Relaxed structures from a DFT study of the reaction O-WF5* + AlMe3 → O-WMeF4* + AlMe2F (ligand swap with a co-reactant; following O-H* + WF6 → O-WF5* + HF; the grafted W is bonded to one O of the surface) on α-cristobalite SiO2(101) with 4.9 single silanols per nm²

They can include metastable forms and reference structures, such as a clean host or a free molecule. Learned potentials proposed many of the starting structures, and made any amorphous part.

A slab (AlC3F5H24O64Si32W), relaxed in r2SCAN+rVV10 with the first 40 atoms held:
130
Lattice="12.8567 0 0 -2.0524 12.6918 0 0 0 27.5" pbc="T T F"
H 7.08 2.814 6
H 3.353 5.987 6
H -0.375 9.16 6
H 8.755 12.333 6
H 1.73 0.184 6.474
H 10.859 3.357 6.474
H 7.132 6.53 6.474
H 3.405 9.703 6.474
O 5.86 1.102 7.332
O 2.133 4.275 7.332
O 11.262 7.448 7.332
O 7.535 10.621 7.332
Si 6.589 2.542 7.355
Si 2.862 5.715 7.355
Si -0.866 8.888 7.355
Si 8.264 12.061 7.355
Si 2.254 0.294 7.843
O 9.266 0.518 7.774
Si 11.383 3.467 7.843
O 5.539 3.691 7.774
Si 7.656 6.64 7.843
O 1.812 6.864 7.774
Si 3.929 9.813 7.843
O 10.942 10.037 7.774
O 0 2.816 7.898
O 9.129 5.989 7.898
O 5.402 9.162 7.898
O 1.675 12.335 7.898
Si 5.232 0.017 8.345
O 2.383 1.84 8.29
Si 1.505 3.19 8.345
O 11.512 5.013 8.29
Si 10.634 6.363 8.345
O 7.785 8.186 8.29
Si 6.907 9.536 8.345
O 4.058 11.358 8.29
O 7.806 2.577 8.414
O 4.078 5.75 8.414
O 0.351 8.923 8.414
O 9.48 12.096 8.414
Si 9.104 1.721 8.844
Si 10.775 11.236 8.849
O 10.41 2.671 8.865
Si 5.381 4.892 8.853
O 6.68 5.85 8.864
Si 1.65 8.066 8.859
O 2.954 9.021 8.863
O -0.774 12.189 8.866
O 5.294 0.648 9.827
O 10.663 7.031 9.806
O 6.927 10.172 9.828
O 1.502 3.787 9.854
O 8.886 1.138 10.332
O 10.534 10.655 10.334
O 5.22 4.307 10.352
O 1.465 7.518 10.368
O 9.303 5.293 11.206
O 1.792 11.64 11.198
Si 4.637 0.353 11.261
Si 0.91 3.548 11.342
Si 10.03 6.739 11.254
O 5.547 8.476 11.275
Si 6.317 9.894 11.292
O 0.131 2.131 11.365
O 3.616 1.548 11.623
O 8.969 7.898 11.623
O -0.08 4.754 11.745
O 5.285 11.087 11.665
Si 9.46 1.327 11.832
Si 11.082 10.794 11.849
Si 5.753 4.507 11.872
Si 1.978 7.696 11.899
O -0.295 10.158 11.939
O 10.905 0.637 11.969
O 7.232 3.9 12.083
O 3.45 7.07 12.076
O 9.614 2.88 12.23
O 5.833 6.062 12.272
O 11.216 6.795 12.341
O 2.087 9.257 12.327
Si 1.209 10.608 12.306
O -1.631 12.343 12.289
O 5.791 0.365 12.401
Si 12.419 1.017 12.397
O 2.132 3.544 12.413
Si 8.783 4.261 12.35
Si 4.989 7.433 12.395
O 7.497 9.938 12.392
Si 3.463 2.706 12.733
Si 5.105 12.273 12.731
O 8.411 0.576 12.815
O 4.729 3.687 12.828
Si -0.348 5.949 12.816
Si 8.782 9.03 12.769
O 10.086 9.989 12.833
O 0.949 6.915 12.866
O 1.298 11.441 13.706
O 9 4.943 13.809
O 12.501 1.634 13.888
O 5.114 8.079 13.871
H 3.418 0.934 14.123
O 3.317 1.902 14.183
H 9.897 4.91 14.174
O 8.424 8.346 14.195
O 4.924 11.617 14.23
O -0.789 5.401 14.27
H 5.987 8.157 14.274
H 8.798 7.481 14.394
H 1.475 10.957 14.52
H 0.009 1.124 14.618
H -0.123 4.931 14.806
H 0.779 3.474 14.934
H 2.037 4.737 15.095
F 3.104 10.054 15.44
H 1.59 0.08 15.523
C 1.539 3.9 15.595
F 3.052 12.596 15.751
Al 2.739 2.389 16.042
W 4.38 11.31 15.957
F 5.601 9.954 16.196
C 1.767 0.696 16.418
H 5.045 3.468 16.371
H 1.058 4.283 16.501
F 5.556 12.569 16.601
H 0.787 0.873 16.877
C 4.394 2.838 16.988
H 2.307 0.044 17.112
H 4.984 1.973 17.297
F 3.786 11.095 17.694
H 4.183 3.416 17.893

A slab (AlC3F5H24O64Si32W), relaxed in r2SCAN+rVV10 with the first 40 atoms held:
130
Lattice="12.8567 0 0 -2.0524 12.6918 0 0 0 27.5" pbc="T T F"
H 7.08 2.814 6
H 3.353 5.987 6
H -0.375 9.16 6
H 8.755 12.333 6
H 1.73 0.184 6.474
H 10.859 3.357 6.474
H 7.132 6.53 6.474
H 3.405 9.703 6.474
O 5.86 1.102 7.332
O 2.133 4.275 7.332
O 11.262 7.448 7.332
O 7.535 10.621 7.332
Si 6.589 2.542 7.355
Si 2.862 5.715 7.355
Si -0.866 8.888 7.355
Si 8.264 12.061 7.355
Si 2.254 0.294 7.843
O 9.266 0.518 7.774
Si 11.383 3.467 7.843
O 5.539 3.691 7.774
Si 7.656 6.64 7.843
O 1.812 6.864 7.774
Si 3.929 9.813 7.843
O 10.942 10.037 7.774
O 0 2.816 7.898
O 9.129 5.989 7.898
O 5.402 9.162 7.898
O 1.675 12.335 7.898
Si 5.232 0.017 8.345
O 2.383 1.84 8.29
Si 1.505 3.19 8.345
O 11.512 5.013 8.29
Si 10.634 6.363 8.345
O 7.785 8.186 8.29
Si 6.907 9.536 8.345
O 4.058 11.358 8.29
O 7.806 2.577 8.414
O 4.078 5.75 8.414
O 0.351 8.923 8.414
O 9.48 12.096 8.414
Si 9.104 1.721 8.844
Si 10.774 11.236 8.849
O 10.41 2.671 8.865
Si 5.381 4.892 8.854
O 6.68 5.85 8.864
Si 1.65 8.066 8.858
O 2.954 9.021 8.863
O -0.774 12.189 8.866
O 5.298 0.649 9.827
O 10.665 7.028 9.808
O 6.925 10.171 9.829
O 1.502 3.787 9.854
O 8.887 1.138 10.332
O 10.532 10.654 10.333
O 5.219 4.309 10.353
O 1.464 7.519 10.367
O 9.298 5.293 11.208
O 1.792 11.64 11.192
Si 4.638 0.353 11.259
Si 0.909 3.547 11.341
Si 10.03 6.737 11.256
O 5.548 8.474 11.279
Si 6.318 9.892 11.294
O 0.128 2.13 11.363
O 3.616 1.548 11.616
O 8.971 7.898 11.622
O -0.08 4.753 11.743
O 5.285 11.084 11.671
Si 9.458 1.327 11.832
Si 11.081 10.794 11.846
Si 5.75 4.506 11.874
Si 1.976 7.697 11.898
O -0.295 10.157 11.934
O 10.904 0.637 11.971
O 7.228 3.898 12.085
O 3.448 7.071 12.074
O 9.612 2.88 12.23
O 5.83 6.06 12.279
O 11.212 6.788 12.347
O 2.086 9.259 12.326
Si 1.208 10.609 12.3
O -1.631 12.343 12.286
O 5.789 0.363 12.401
Si 12.418 1.017 12.397
O 2.129 3.539 12.414
Si 8.779 4.26 12.351
Si 4.986 7.433 12.398
O 7.498 9.936 12.393
Si 3.461 2.703 12.731
Si 5.104 12.273 12.734
O 8.409 0.576 12.816
O 4.726 3.686 12.828
Si -0.347 5.946 12.817
Si 8.785 9.029 12.769
O 10.088 9.989 12.833
O 0.947 6.916 12.864
O 1.293 11.448 13.698
O 8.994 4.939 13.811
O 12.502 1.629 13.89
O 5.106 8.08 13.874
H 3.415 0.922 14.107
O 3.318 1.89 14.175
H 9.889 4.901 14.179
O 8.429 8.345 14.195
O 4.923 11.623 14.235
O -0.779 5.394 14.273
H 5.978 8.161 14.277
H 8.801 7.479 14.393
H 1.463 10.964 14.514
H 0.038 1.127 14.611
H -0.11 4.924 14.804
H 0.801 3.468 14.934
H 2.063 4.724 15.117
H 1.609 0.054 15.496
F 3.07 10.098 15.453
C 1.56 3.882 15.605
F 3.046 12.65 15.713
Al 2.751 2.36 16.041
W 4.355 11.351 15.961
F 5.551 9.982 16.238
H 5.151 3.237 16.335
C 1.768 0.667 16.395
H 1.074 4.256 16.512
F 5.539 12.601 16.605
H 0.779 0.846 16.833
C 4.409 2.781 17
H 2.289 0.012 17.101
H 4.887 1.913 17.461
F 3.728 11.175 17.692
H 4.229 3.507 17.799

A slab (AlC3F5H24O64Si32W), relaxed in r2SCAN+rVV10 with the first 40 atoms held:
130
Lattice="12.8567 0 0 -2.0524 12.6918 0 0 0 27.5" pbc="T T F"
H 7.08 2.814 6
H 3.353 5.987 6
H -0.375 9.16 6
H 8.755 12.333 6
H 1.73 0.184 6.474
H 10.859 3.357 6.474
H 7.132 6.53 6.474
H 3.405 9.703 6.474
O 5.86 1.102 7.332
O 2.133 4.275 7.332
O 11.262 7.448 7.332
O 7.535 10.621 7.332
Si 6.589 2.542 7.355
Si 2.862 5.715 7.355
Si -0.866 8.888 7.355
Si 8.264 12.061 7.355
Si 2.254 0.294 7.843
O 9.266 0.518 7.774
Si 11.383 3.467 7.843
O 5.539 3.691 7.774
Si 7.656 6.64 7.843
O 1.812 6.864 7.774
Si 3.929 9.813 7.843
O 10.942 10.037 7.774
O 0 2.816 7.898
O 9.129 5.989 7.898
O 5.402 9.162 7.898
O 1.675 12.335 7.898
Si 5.232 0.017 8.345
O 2.383 1.84 8.29
Si 1.505 3.19 8.345
O 11.512 5.013 8.29
Si 10.634 6.363 8.345
O 7.785 8.186 8.29
Si 6.907 9.536 8.345
O 4.058 11.358 8.29
O 7.806 2.577 8.414
O 4.078 5.75 8.414
O 0.351 8.923 8.414
O 9.48 12.096 8.414
Si 9.104 1.72 8.842
Si 10.777 11.238 8.847
O 10.409 2.671 8.865
Si 5.379 4.89 8.852
O 6.678 5.849 8.865
Si 1.65 8.067 8.855
O 2.954 9.021 8.864
O -0.773 12.19 8.866
O 5.319 0.655 9.821
O 1.52 3.797 9.849
O 10.641 7.021 9.815
O 6.913 10.166 9.835
O 8.889 1.12 10.323
O 5.202 4.286 10.34
O 10.559 10.655 10.334
O 1.458 7.524 10.366
O 1.88 11.61 11.203
Si 4.681 0.348 11.257
O 0.146 2.134 11.332
Si 0.93 3.546 11.335
O 9.308 5.31 11.271
Si 10.043 6.751 11.289
O 5.576 8.463 11.313
Si 6.348 9.881 11.317
O 3.628 1.516 11.608
O 9.006 7.921 11.685
O 5.303 11.058 11.73
Si 9.494 1.32 11.809
O -0.051 4.75 11.751
Si -1.729 10.81 11.838
O 10.937 0.62 11.926
Si 5.767 4.462 11.851
Si 1.995 7.677 11.887
O -0.247 10.167 11.926
O 7.239 3.835 12.016
O 3.468 7.039 12.03
O 9.648 2.873 12.189
O 5.856 6.018 12.246
O 11.26 6.794 12.341
O 2.123 9.233 12.346
Si 1.259 10.595 12.3
O -1.576 12.363 12.263
O 5.837 0.388 12.391
Si 12.443 1.019 12.365
O 2.151 3.515 12.411
Si 8.774 4.228 12.357
Si 5.007 7.38 12.382
O 7.539 9.942 12.396
Si 3.478 2.673 12.722
Si 5.143 12.292 12.744
O 8.461 0.572 12.815
O 4.748 3.648 12.822
Si -0.319 5.941 12.828
Si 8.843 9.071 12.823
O 10.147 10.028 12.843
O 0.987 6.9 12.873
O 1.361 11.459 13.687
O 12.506 1.643 13.854
O 8.868 4.812 13.857
O 5.243 7.921 13.889
H 3.392 0.863 14.042
O 3.337 1.831 14.154
H 9.736 4.991 14.237
O -0.737 5.395 14.285
O 8.676 8.48 14.31
O 4.946 11.71 14.278
H 4.55 8.403 14.353
H 1.184 11.044 14.536
H 0.002 1.131 14.589
H 7.822 8.113 14.56
H -0.077 4.912 14.81
H 0.839 3.451 14.931
H 2.142 4.648 15.175
F 3.569 9.701 15.305
H -0.551 12.683 15.319
C 1.603 3.809 15.628
F 2.944 12.133 15.941
Al 2.722 2.224 16.016
W 4.53 11.176 15.978
F 6.008 10.08 16.082
C 1.67 0.546 16.255
H 5.177 2.896 16.434
H 1.114 4.175 16.537
H 0.68 0.731 16.691
F 5.433 12.578 16.736
H 0.105 12.529 16.932
C 4.369 2.482 17.047
H 4.75 1.562 17.497
F 4.045 10.609 17.67
H 4.217 3.193 17.867

A slab (AlC3F5H24O64Si32W), relaxed in r2SCAN+rVV10 with the first 40 atoms held:
130
Lattice="12.8567 0 0 -2.0524 12.6918 0 0 0 27.5" pbc="T T F"
H 7.08 2.814 6
H 3.353 5.987 6
H -0.375 9.16 6
H 8.755 12.333 6
H 1.73 0.184 6.474
H 10.859 3.357 6.474
H 7.132 6.53 6.474
H 3.405 9.703 6.474
O 5.86 1.102 7.332
O 2.133 4.275 7.332
O 11.262 7.448 7.332
O 7.535 10.621 7.332
Si 6.589 2.542 7.355
Si 2.862 5.715 7.355
Si -0.866 8.888 7.355
Si 8.264 12.061 7.355
Si 2.254 0.294 7.843
O 9.266 0.518 7.774
Si 11.383 3.467 7.843
O 5.539 3.691 7.774
Si 7.656 6.64 7.843
O 1.812 6.864 7.774
Si 3.929 9.813 7.843
O 10.942 10.037 7.774
O 0 2.816 7.898
O 9.129 5.989 7.898
O 5.402 9.162 7.898
O 1.675 12.335 7.898
Si 5.232 0.017 8.345
O 2.383 1.84 8.29
Si 1.505 3.19 8.345
O 11.512 5.013 8.29
Si 10.634 6.363 8.345
O 7.785 8.186 8.29
Si 6.907 9.536 8.345
O 4.058 11.358 8.29
O 7.806 2.577 8.414
O 4.078 5.75 8.414
O 0.351 8.923 8.414
O 9.48 12.096 8.414
Si 9.104 1.721 8.844
Si 10.774 11.236 8.849
O 10.41 2.671 8.866
Si 5.381 4.892 8.854
O 6.68 5.85 8.863
Si 1.65 8.066 8.859
O 2.954 9.021 8.863
O -0.775 12.189 8.867
O 5.295 0.647 9.828
O 10.665 7.031 9.806
O 6.926 10.173 9.829
O 1.502 3.788 9.853
O 8.885 1.139 10.332
O 10.533 10.656 10.335
O 5.221 4.306 10.353
O 1.464 7.523 10.37
O 9.293 5.298 11.202
O 1.783 11.646 11.199
Si 4.634 0.357 11.26
Si 0.906 3.553 11.339
Si 10.026 6.742 11.252
O 5.537 8.481 11.272
Si 6.312 9.896 11.291
O 0.122 2.138 11.363
O 3.614 1.555 11.615
O 8.968 7.905 11.616
O -0.082 4.762 11.736
O 5.282 11.092 11.664
Si 9.454 1.332 11.832
Si 5.749 4.51 11.875
Si 1.972 7.703 11.903
O -0.301 10.162 11.948
Si 11.075 10.798 11.851
O 10.899 0.64 11.975
O 7.227 3.905 12.094
O 3.444 7.077 12.086
O 9.61 2.885 12.227
O 5.826 6.066 12.269
O 11.207 6.793 12.346
O 2.08 9.264 12.331
Si 1.202 10.615 12.31
O -1.639 12.348 12.291
O 5.784 0.366 12.402
Si 12.414 1.024 12.395
O 2.126 3.546 12.413
Si 8.78 4.267 12.35
Si 4.984 7.439 12.395
O 7.489 9.937 12.394
Si 3.457 2.709 12.73
Si 5.1 12.278 12.732
O 8.404 0.584 12.817
O 4.723 3.692 12.829
Si -0.352 5.951 12.814
Si 8.777 9.03 12.768
O 10.077 9.994 12.835
O 0.941 6.922 12.868
O 1.292 11.454 13.707
O 9.007 4.951 13.806
O 12.51 1.649 13.882
O 5.121 8.086 13.869
H 3.382 0.929 14.112
O 3.31 1.899 14.175
H 9.906 4.917 14.167
O 8.422 8.338 14.19
O 4.922 11.621 14.229
O -0.788 5.39 14.265
H 5.996 8.154 14.269
H 8.787 7.467 14.377
H 1.459 10.972 14.524
H -0.051 1.116 14.626
H -0.12 4.92 14.798
H 0.77 3.456 14.982
H 2.019 4.735 15.079
F 3.106 10.031 15.411
H 1.575 0.129 15.592
C 1.547 3.902 15.61
F 3.049 12.571 15.775
Al 2.784 2.415 16.042
W 4.377 11.282 15.951
H 5.082 3.534 16.232
F 5.606 9.93 16.169
C 1.853 0.717 16.48
H 1.091 4.297 16.523
F 5.544 12.535 16.621
C 4.471 2.917 16.901
H 0.927 0.888 17.042
H 2.458 0.044 17.096
H 5.09 2.071 17.209
F 3.784 11.024 17.683
H 4.296 3.524 17.796

A slab (CF4H18O64Si32W), relaxed in r2SCAN+rVV10 with the first 40 atoms held:
120
Lattice="12.8567 0 0 -2.0524 12.6918 0 0 0 27.5" pbc="T T F"
H 7.08 2.814 6
H 3.353 5.987 6
H -0.375 9.16 6
H 8.755 12.333 6
H 1.73 0.184 6.474
H 10.859 3.357 6.474
H 7.132 6.53 6.474
H 3.405 9.703 6.474
O 5.86 1.102 7.332
O 2.133 4.275 7.332
O 11.262 7.448 7.332
O 7.535 10.621 7.332
Si 6.589 2.542 7.355
Si 2.862 5.715 7.355
Si -0.866 8.888 7.355
Si 8.264 12.061 7.355
Si 2.254 0.294 7.843
O 9.266 0.518 7.774
Si 11.383 3.467 7.843
O 5.539 3.691 7.774
Si 7.656 6.64 7.843
O 1.812 6.864 7.774
Si 3.929 9.813 7.843
O 10.942 10.037 7.774
O 0 2.816 7.898
O 9.129 5.989 7.898
O 5.402 9.162 7.898
O 1.675 12.335 7.898
Si 5.232 0.017 8.345
O 2.383 1.84 8.29
Si 1.505 3.19 8.345
O 11.512 5.013 8.29
Si 10.634 6.363 8.345
O 7.785 8.186 8.29
Si 6.907 9.536 8.345
O 4.058 11.358 8.29
O 7.806 2.577 8.414
O 4.078 5.75 8.414
O 0.351 8.923 8.414
O 9.48 12.096 8.414
Si 9.108 1.721 8.85
O 10.408 2.677 8.864
Si 5.378 4.892 8.856
O 6.68 5.847 8.863
Si 1.652 8.065 8.858
O 2.952 9.023 8.862
Si 10.774 11.237 8.851
O -0.775 12.188 8.865
O 5.26 0.642 9.833
O 1.523 3.828 9.827
O 10.669 7.01 9.818
O 6.916 10.174 9.826
O 10.52 10.665 10.337
O 8.931 1.152 10.352
O 5.19 4.325 10.358
O 1.485 7.497 10.363
O 9.177 5.364 11.215
Si 9.976 6.773 11.248
O 1.683 11.721 11.24
Si 4.568 0.414 11.27
O 0.084 2.169 11.261
Si 0.86 3.592 11.274
O 5.446 8.535 11.263
Si 6.256 9.936 11.273
O 3.588 1.652 11.593
O -0.157 4.803 11.606
O 8.963 7.989 11.559
O 5.247 11.158 11.605
Si 9.41 1.391 11.881
Si 5.656 4.544 11.896
Si 1.922 7.73 11.909
Si 11.026 10.852 11.862
O -0.364 10.208 12.012
O 7.131 3.942 12.149
O 10.869 0.771 12.157
O 9.518 2.957 12.246
O 3.392 7.138 12.21
O -1.681 12.415 12.245
O 5.762 6.112 12.266
O 2.016 9.301 12.267
Si 1.149 10.657 12.347
O 5.726 0.399 12.409
Si 12.426 1.116 12.39
O 2.022 3.62 12.4
Si 8.678 4.33 12.366
O 11.123 6.78 12.387
Si 4.946 7.496 12.411
O 7.417 9.954 12.393
Si -0.404 5.931 12.746
Si 8.73 9.076 12.741
Si 5.042 12.301 12.721
O 8.334 0.627 12.823
Si 3.344 2.755 12.755
O 4.61 3.757 12.848
O 0.857 6.938 12.836
O 9.997 10.077 12.842
O 8.919 5.026 13.821
O 1.28 11.401 13.784
O -0.188 1.772 13.86
O 5.236 8.167 13.873
O 8.385 8.298 14.126
H 0.72 1.733 14.191
O 2.997 2.013 14.16
H 9.824 4.978 14.16
O -0.766 5.22 14.165
H 8.73 7.405 14.238
H 6.165 8.164 14.155
O 4.871 11.578 14.182
H 3.385 1.144 14.321
H -0.319 4.398 14.388
H 1.702 10.91 14.501
F 3.073 9.613 14.968
F 6.411 10.086 15.437
W 4.609 10.485 15.648
F 3.202 11.652 16.133
F 4.611 8.995 16.745
H 5.535 12.552 16.992
C 5.328 11.537 17.345
H 6.239 11.062 17.699
H 4.564 11.58 18.116

A slab (CF4H18O64Si32W), relaxed in r2SCAN+rVV10 with the first 40 atoms held:
120
Lattice="12.8567 0 0 -2.0524 12.6918 0 0 0 27.5" pbc="T T F"
H 7.08 2.814 6
H 3.353 5.987 6
H -0.375 9.16 6
H 8.755 12.333 6
H 1.73 0.184 6.474
H 10.859 3.357 6.474
H 7.132 6.53 6.474
H 3.405 9.703 6.474
O 5.86 1.102 7.332
O 2.133 4.275 7.332
O 11.262 7.448 7.332
O 7.535 10.621 7.332
Si 6.589 2.542 7.355
Si 2.862 5.715 7.355
Si -0.866 8.888 7.355
Si 8.264 12.061 7.355
Si 2.254 0.294 7.843
O 9.266 0.518 7.774
Si 11.383 3.467 7.843
O 5.539 3.691 7.774
Si 7.656 6.64 7.843
O 1.812 6.864 7.774
Si 3.929 9.813 7.843
O 10.942 10.037 7.774
O 0 2.816 7.898
O 9.129 5.989 7.898
O 5.402 9.162 7.898
O 1.675 12.335 7.898
Si 5.232 0.017 8.345
O 2.383 1.84 8.29
Si 1.505 3.19 8.345
O 11.512 5.013 8.29
Si 10.634 6.363 8.345
O 7.785 8.186 8.29
Si 6.907 9.536 8.345
O 4.058 11.358 8.29
O 7.806 2.577 8.414
O 4.078 5.75 8.414
O 0.351 8.923 8.414
O 9.48 12.096 8.414
Si 9.11 1.722 8.844
Si 10.773 11.236 8.848
O 10.409 2.679 8.865
Si 5.378 4.891 8.854
O 6.679 5.849 8.863
Si 1.65 8.064 8.858
O 2.952 9.022 8.863
O -0.773 12.185 8.867
O 5.229 0.625 9.842
O 1.549 3.843 9.818
O 10.673 7.016 9.817
O 6.907 10.179 9.829
O 8.952 1.139 10.343
O 5.216 4.297 10.35
O 10.503 10.655 10.326
O 1.472 7.492 10.358
O 0.206 2.118 11.241
O 9.227 5.348 11.218
Si 4.625 0.408 11.32
Si 0.921 3.57 11.274
Si 10.019 6.759 11.262
O 5.519 8.516 11.303
Si 6.309 9.922 11.302
O 1.844 11.668 11.421
O -0.141 4.733 11.627
O 9.002 7.955 11.621
O 3.617 1.609 11.684
O 5.297 11.129 11.703
Si 9.519 1.382 11.84
Si 11.099 10.807 11.822
Si 5.726 4.512 11.875
Si 1.968 7.669 11.895
O -0.297 10.134 11.852
O 10.973 0.743 12.071
O 7.2 3.888 12.11
O 3.446 7.054 12.095
O 9.621 2.944 12.207
O 5.844 6.078 12.232
O -1.581 12.363 12.22
O 2.069 9.222 12.319
O 5.862 0.493 12.376
Si 12.53 1.064 12.356
O 2.091 3.63 12.388
Si 8.742 4.293 12.351
O 11.187 6.754 12.38
Si 4.982 7.436 12.398
O 7.501 9.97 12.388
Si 1.163 10.559 12.401
Si 5.143 12.358 12.717
O 8.477 0.621 12.824
Si 3.399 2.772 12.799
Si -0.359 5.883 12.751
O 0.931 6.85 12.832
Si 8.799 9.084 12.767
O 10.096 10.046 12.84
O 4.699 3.733 12.851
O -0.123 1.711 13.834
O 8.961 4.943 13.828
O 5.139 8.044 13.891
O 0.954 11.107 13.895
H 0.767 1.648 14.207
O 3.037 2.142 14.247
H 9.871 4.924 14.156
O -0.743 5.197 14.179
H 6.035 8.139 14.236
O 8.431 8.39 14.19
O 4.917 11.797 14.262
H -0.275 4.395 14.431
H 8.836 7.543 14.399
H 1.627 11.54 14.432
H 3.645 1.513 14.661
H 6.65 1.828 14.67
F 4.694 0.117 15.282
C 6.803 1.486 15.692
H 7.872 1.543 15.941
W 4.34 12.115 15.966
F 3.166 10.684 16.156
H 6.232 2.101 16.382
F 5.943 11.498 16.614
F 3.981 12.641 17.706

A slab (CF4H18O64Si32W), relaxed in r2SCAN+rVV10 with the first 40 atoms held:
120
Lattice="12.8567 0 0 -2.0524 12.6918 0 0 0 27.5" pbc="T T F"
H 7.08 2.814 6
H 3.353 5.987 6
H -0.375 9.16 6
H 8.755 12.333 6
H 1.73 0.184 6.474
H 10.859 3.357 6.474
H 7.132 6.53 6.474
H 3.405 9.703 6.474
O 5.86 1.102 7.332
O 2.133 4.275 7.332
O 11.262 7.448 7.332
O 7.535 10.621 7.332
Si 6.589 2.542 7.355
Si 2.862 5.715 7.355
Si -0.866 8.888 7.355
Si 8.264 12.061 7.355
Si 2.254 0.294 7.843
O 9.266 0.518 7.774
Si 11.383 3.467 7.843
O 5.539 3.691 7.774
Si 7.656 6.64 7.843
O 1.812 6.864 7.774
Si 3.929 9.813 7.843
O 10.942 10.037 7.774
O 0 2.816 7.898
O 9.129 5.989 7.898
O 5.402 9.162 7.898
O 1.675 12.335 7.898
Si 5.232 0.017 8.345
O 2.383 1.84 8.29
Si 1.505 3.19 8.345
O 11.512 5.013 8.29
Si 10.634 6.363 8.345
O 7.785 8.186 8.29
Si 6.907 9.536 8.345
O 4.058 11.358 8.29
O 7.806 2.577 8.414
O 4.078 5.75 8.414
O 0.351 8.923 8.414
O 9.48 12.096 8.414
Si 9.109 1.722 8.848
Si 10.777 11.236 8.85
O 10.409 2.677 8.864
Si 5.378 4.893 8.855
O 6.679 5.849 8.862
Si 1.648 8.064 8.853
O 2.952 9.02 8.865
O -0.774 12.189 8.866
O 5.239 0.639 9.834
O 1.541 3.83 9.825
O 10.669 7.019 9.816
O 6.915 10.168 9.832
O 1.438 7.486 10.345
O 10.543 10.656 10.337
O 8.944 1.149 10.352
O 5.207 4.316 10.354
O 0.15 2.13 11.246
O 9.219 5.349 11.211
Si 4.594 0.41 11.293
Si 0.896 3.567 11.275
Si 10.006 6.763 11.257
O 5.497 8.521 11.307
Si 6.293 9.925 11.299
O 1.767 11.684 11.315
O 3.595 1.623 11.646
O -0.15 4.75 11.617
O 8.987 7.961 11.608
O 5.286 11.146 11.655
Si 9.471 1.386 11.865
Si 5.702 4.529 11.884
Si 1.946 7.661 11.874
Si 11.084 10.826 11.853
O 3.419 7.035 12.047
O -0.307 10.169 11.982
O 10.926 0.749 12.116
O 7.177 3.912 12.117
O 9.581 2.949 12.236
O -1.618 12.385 12.246
O 5.817 6.093 12.261
O 2.065 9.22 12.286
O 5.799 0.453 12.381
Si 12.484 1.084 12.374
O 2.055 3.608 12.403
Si 8.719 4.311 12.356
O 11.171 6.763 12.378
Si 4.94 7.445 12.395
O 7.472 9.962 12.401
Si 1.206 10.584 12.368
Si -0.376 5.89 12.747
Si 5.093 12.339 12.712
O 8.412 0.626 12.833
Si 3.381 2.762 12.785
O 4.664 3.743 12.841
O 0.909 6.867 12.832
Si 8.777 9.076 12.768
O 10.059 10.061 12.842
O -0.153 1.742 13.846
O 8.942 4.995 13.818
O 1.339 11.271 13.828
O 4.999 8.068 13.885
H 0.742 1.681 14.208
O 3.039 2.097 14.223
H 9.848 4.962 14.157
O -0.753 5.196 14.172
O 8.453 8.363 14.188
O 4.886 11.673 14.21
H 8.734 7.45 14.309
H 5.85 8.231 14.304
H -0.308 4.375 14.404
H 3.669 1.48 14.615
H 1.497 10.721 14.603
F 5.28 0.423 15.414
W 4.279 11.651 15.937
F 2.841 10.415 16.034
H 6.873 12.389 15.989
F 5.253 10.115 16.291
H 7.838 1.001 16.555
C 6.022 12.624 16.628
F 3.704 12.136 17.64
H 6.241 12.383 17.666
